First-principles data

| formula | symmetry | system | method | result |
|---|---|---|---|---|
| orthorhombic La2NiN2 | Fmmm | - | DFT (PBEsol) | theoretical E_gap 0.00 eV |
| orthorhombic Sr2ZnPBi | Cmc2_1 | Te_P, doped with 25% tellurium | r2SCAN meta-GGA | a 4.617 Å; b-axis length 16.53 Å; cell parameter along the c axis 8.007 Å; average of the 2 shortest interatomic distances from the doping site 2.943 Å; per-atom volume change ΔV/V_0 4.627 % |